Calculated properties

- amorphous InGaZnO4, O atom (bonded to 1 In, 1 Ga and 1 Zn at 1.80 to 2.21 Å), defect-free, quenched sample 3: LAK on r2SCAN geometries (remark: such values missed their lab check; a learned potential made the glass) C_Q(¹⁷O) -5.33 MHz
- a free-standing (111) film of 5 cation layers cut from polar orthorhombic (Pca21) ZrO2, polar axis c, with 1 × (O replaced by 2 Cl) on each face per 46 Å² cell: r2SCAN on r2SCAN+rVV10 geometries (remark: not checked against measurements; includes the effect of the field from its faces' net charge; it may have no barrier to the lower form; only metastable) slab excess energy over the bulk crystal and isolated HCl and H2O at 0 K, divided by the combined area of both faces 0.718 J m⁻², formation energy relative to bulk monoclinic P21/c and gas-phase HCl and H2O at 0 K 255.1 meV per cation, formation energy of the Cl-substituted slab from the clean slab and HCl with loss of H2O, per O replaced by 2 Cl (negative if favourable) -1.800 eV
- Cu in Fm-3m, Ag impurity on the (100) surface, unreconstructed, with the step along [011], on the vicinal (9 -1 1) surface with terraces 11.4 Å wide, one Ag per 7.6 Å of step, with Ag in place of a step-edge Cu atom: PBEsol (remark: converged only to about 0.04 eV) work function minus that of the bare surface -0.03 eV
- Hf2Si in I4/mcm, random distribution of Hf on the Si sublattice, 6.2 per 100 lattice sites, or 19% of the Si sites, atoms at rest, averaged over directions: LDA + Kubo-Greenwood on PBEsol geometries (remark: not checked against measurements) ρ_res 182 uOhm cm, residual resistivity per unit defect concentration 29 μΩ cm per % of sites
- bare Mo(110) slab, tricarbonyl(cycloheptatriene)molybdenum adsorbed on a full inhibitor layer of pyridine (bound by pyridine → C5H4N* + ½ H2; 4.6 per nm²), less one molecule per cell,, 1.54 nm² cell, gas at 10 Pa: transition-state theory on r2SCAN+rVV10 (remark: not checked against measurements; with estimated vibrations) log10 of the equilibrium fractional coverage of the molecular (non-dissociated) precursor state at 250 °C, ignoring its reactions -6.8
- reaction Ni(EtCp)2* + O* → Ni(cyclo[C(CHCH3)CHCHCHCH])(EtCp)* + OH* on Ni(111): harmonic transition-state theory on optB88-vdW//rev-vdW-DF2 (remark: the same calculation in rev-vdW-DF2 missed its lab check on barriers; the barrier may be too low, as DFT didn't follow the whole path) base-10 logarithm of the per-site forward rate constant in s⁻¹ at 200 °C and unit coverages 4.0, base-10 logarithm of the per-site forward rate constant in s⁻¹ at 300 °C and unit coverages 5.5, base-10 logarithm of the per-site forward rate constant in s⁻¹ at 400 °C and unit coverages 6.6, 300 °C reverse rate constant per site at unit coverages, log10(k/s⁻¹) -5.9
- non-crystalline In-Zn oxide of metal composition In:Zn = 1:2, O atom (bonded to 2 In and 2 Zn; 3.80 Å from the defect) at interstitial H (charge +1; as a hydroxyl; nearest metals Zn at 2.4 Å, Zn at 2.6 Å, Zn at 2.6 Å, In at 2.7 Å and In at 2.8 Å): LAK on r2SCAN geometries (remark: such values missed their lab check; a learned potential made the glass) C_Q(¹⁷O) -3.53 MHz
- gaseous WCl2Br⁺, cation of: bromodichlorotungsten: ωB97M-V//ωB97X-D3(BJ) (remark: a ground state's spin is unsure) multiplicity of the most stable spin state 3
- amorphous indium gallium zinc oxide with an atomic ratio of In:Ga:Zn = 1:2:1, O atom (bonded to 2 Ga and 2 Zn at 1.89 to 2.17 Å), defect-free, quenched sample 3: HSE06 on r2SCAN geometries (remark: such values missed their lab check; a learned potential made the glass) C_Q(¹⁷O) 4.46 MHz
- Ni2LaSi in R-3m: r²SCAN (remark: not checked against measurements) total Fermi surface area, summed over both spins 26.0 Å⁻², Fermi velocity averaged over the Fermi surface 5.92 ×10⁵ m/s, density of states at the Fermi level 0.547 states/(eV atom)
- 4H-SiC (P63mc) with In on 2.08% of the C sites (1.0×10²¹ cm⁻³), periodic array of neutral dopants, site beside 4 Si (hexagonal), at the undoped r2SCAN lattice, site symmetry 3m, no spin-orbit coupling: LAK on r2SCAN geometries (remark: not checked against measurements; another form is close in energy, and other methods may prefer it) calculated mean energy of the majority-spin in-gap impurity band above the valence band maximum 1.36 eV, calculated bottom of the majority-spin impurity band in the band gap, measured from the valence band maximum 1.26 eV, calculated majority-spin in-gap impurity band maximum above the valence band edge 1.47 eV, occupation of the spin-up (majority) impurity band in the bandgap 100 %, In site-projected character of the majority-spin impurity band (IB) within the bandgap 32 %, weight of the majority-spin in-gap impurity band on the neighbors of In 25 %
- amorphous Al2O3 surface at a coverage of 7.2 OH per nm², O atom (bonded to H and C, and to Al of the surface) of intact adsorbed EtOH, coverage 0.90 per nm²: r2SCAN on r2SCAN+rVV10 geometries (remark: one small patch, and a learned potential made the glass; the surface is metastable, as it has a lower form) ground-state Bader charge of O -1.29 e, QTAIM charge of O in the presence of the core hole, including the hole's charge -0.94 e, gain in QTAIM electron population of the adsorbate due to the core hole (exaggerates the charge transfer) 0.12
- the gas-phase dissociative ionization e⁻ + InHBr → InH⁺ + Br + 2 e⁻: r2SCAN-D4//ωB97X-D3(BJ) (remark: not checked against measurements) 0 K thermochemical limit for the reaction 10.34 eV
- single gas-phase pair of neutral Ni atoms, lowest electronic state found: scalar-relativistic r2SCAN highest occupied one-electron energy level at an internuclear separation of 0.25 Å -3.55 eV, highest occupied one-electron energy level at an internuclear separation of 0.3 Å -4.47 eV, highest occupied one-electron energy level at an internuclear separation of 0.35 Å -5.80 eV, highest occupied one-electron energy level at an internuclear separation of 0.4 Å -6.09 eV, highest occupied one-electron energy level at an internuclear separation of 0.45 Å -5.52 eV, highest occupied one-electron energy level at an internuclear separation of 0.5 Å -5.41 eV
- one yttrium atom on free-standing monolayer 1H-WS2 with a vacancy of one tungsten and all its six sulfur neighbours: rev-vdW-DF2 on r2SCAN+rVV10 geometries (remark: not checked against measurements; the empty opening is metastable; leaving the opening costs more) through-plane migration barrier across the sheet from the landing site 0.38 eV
- AlIr in Pm-3m, random distribution of Cu on the Al sublattice, 11.8 per 100 lattice sites, or 24% of the Al sites: r2SCAN on PBEsol geometries rough proportion of the projected density of states (PDOS) at the Fermi energy due to iridium 78 %, rough proportion of the projected density of states (PDOS) at the Fermi energy due to aluminum 0.0 %, rough proportion of the projected density of states (PDOS) at the Fermi energy due to copper 22 %